DFT results

formula; functional; result
a (10-11) grain boundary in Ru with S in hole 1 and S for its roomy atom; PET-MAD (a learned potential); "segregation energy normalised per defect -0.71 eV; grain boundary energy -1.33 J m⁻²; excess volume per unit grain boundary area 2.17 Å"
O/Re/Re/Ta(110) at -3% strain; PET-MAD (a learned potential); "O adatom adsorption energy (1/4 ML) -4.96 eV; differential adsorption energy of oxygen on going from 1/4 to 1/2 monolayer -4.58 eV; oxygen adsorption energy for the coverage step from 1/2 to 1 ML -3.85 eV; perpendicular stretch frequency ν⊥ of O adatoms at 1/4 ML 527 1/cm"
C-decorated (10-11) grain boundary of Ru (interstitial site no. 2); r²SCAN (our DFT code, relaxing); "segregation energy normalised per defect -0.655 eV; grain boundary energy -0.205 J m⁻²; excess volume per unit grain boundary area 0.481 Å; specific resistance γR 0.7442 fΩ m²"
oxygen on a monolayer of Ni on Cu(111) at +7.5% strain; r²SCAN (VASP); "O adatom adsorption energy (1/4 ML) -3.25 eV; differential adsorption energy of oxygen on going from 1/4 to 1/2 monolayer -2.70 eV; ΔΦ at 1/4 ML 0.54 eV; perpendicular stretch frequency ν⊥ of O adatoms at 1/4 ML 394 1/cm"
C impurity occupying Si site 1 in layer 1 of an amorphous Ti0.50Si0.50 contact to Si (2 Ti and 3 Si neighbors, wide sample 1); a tunnelling model on r²SCAN (VASP, unrelaxed); log₁₀[ρc/(Ω cm²)] -9.33
amorphous Ti0.50Ge0.50 contact on Ge (sample 1) with P in place of the Ge atom at site 6 in the film (adjacent to 7 Ti and 1 Ge); r²SCAN (VASP, relaxed); "bulk-to-site segregation energy -1.94 eV; change in electron barrier height (ΔΦB,n) -0.0102 eV; ΔV (doped − undoped) -4.42 Å³"
substitutional P on Si site 3 (1 Ge and 3 Si neighbours) in plane 5 of the a-Ti0.50(Si,Ge)0.50/Si0.5Ge0.5 contact (wide sample 3); HSE06 (VASP, unrelaxed); "bulk-to-site segregation energy -0.796 eV; change in electron barrier height (ΔΦB,n) -0.490 eV"
oxygen on a monolayer of Ac on Pb on Ac(111) at -4.8% strain; PET-MAD (a learned potential); "O adatom adsorption energy (1/4 ML) -6.66 eV; differential adsorption energy of oxygen on going from 1/4 to 1/2 monolayer -6.42 eV; oxygen adsorption energy for the coverage step from 1/2 to 1 ML -6.71 eV; perpendicular stretch frequency ν⊥ of O adatoms at 1/4 ML 285 1/cm"